DFT results

A neutral Au vacancy (5-fold site) in Y2PdAu3Ga4 [P-4m2] (30-atom cell, from the pure elements) was studied in SevenNet-0 (machine-learned potential) (remark: doubtful: it relaxed to a cell whose proportions differ from the given one's by over 8%), where its defect formation enthalpy ΔHf equals 1.04 eV.

A neutral Te interstitial in Y10Sn3Te3 [P-62m] (32-atom cell, from the pure elements) was studied in PET-OMat-S (machine-learned potential), where its defect formation enthalpy ΔHf equals -2.05 eV.

Within DFT (r2SCAN), a neutral tantalum monovacancy (V(Ta)) (site 3 of 3) in Ta6Nb2CN3 [P2/m] (24 atoms per supercell, pure elements as reference) is found to have a defect formation enthalpy ΔHf of 2.57 eV.

A neutral Sr vacancy (18-fold site) in Sr5Ga9 [C2/m] (42-atom cell, Sr-rich) was studied in DFT-PBEsol, where its defect formation enthalpy ΔHf equals 1.46 eV.

A neutral O interstitial in RbNaSe [P4/nmm] (24-atom cell, from the pure elements) was studied in hybrid DFT (HSE06) (remark: doubtful: it includes the strain energy of another functional's geometry), where its defect formation enthalpy ΔHf equals -0.81 eV.

The neutral cobalt self-interstitial (Co(i)) in SrCoAsO6 [P312] (27 atoms per supercell, pure elements as reference) was studied in r2SCAN+rVV10, where its defect formation enthalpy ΔHf equals -4.41 eV.

A neutral La interstitial in La6GeBi2Te3 [C2/m] (36-atom cell, from the pure elements) was studied in DFT-PBEsol, where its defect formation enthalpy ΔHf equals 2.65 eV.

The neutral silver self-interstitial (Ag(i)) in Mg4Pt2Ag [R-3m] (28 atoms per supercell, pure elements as reference) was studied in PET-MAD-S 1.6 (machine-learned potential), where its defect formation enthalpy ΔHf equals -0.12 eV.

A neutral aluminum monovacancy (V(Al)) (5-fold site) in Sr2Pt4GaAl3 [P-4m2] (30 atoms per supercell, pure elements as reference) was studied in DFT-PBEsol, where its defect formation enthalpy ΔHf equals 2.26 eV.

Within hybrid DFT (HSE06), a neutral carbon interstitial defect (C(i)) in U3As4 [I-43d] (supercell of 28 atoms, under arsenic-rich conditions) (remark: doubtful: it includes the strain energy of another functional's geometry) is found to have a defect formation enthalpy ΔHf of 1.04 eV.

Within BLYP, a neutral calcium-on-titanium antisite defect (Ca(Ti)) (site 2 of 2) in CaPbTi2O6 [P4mm] (40 atoms per supercell, pure elements as reference) (remark: doubtful: it includes the strain energy of another functional's geometry) is found to have a defect formation enthalpy ΔHf of 6.81 eV.

A neutral aluminum monovacancy (V(Al)) (site 1 of 2) in Ga3AlAs4 [R3m] (48 atoms per supercell, pure elements as reference) was studied in DFT (LDA) (remark: doubtful: it includes the strain energy of another functional's geometry), where its defect formation enthalpy ΔHf equals 3.98 eV.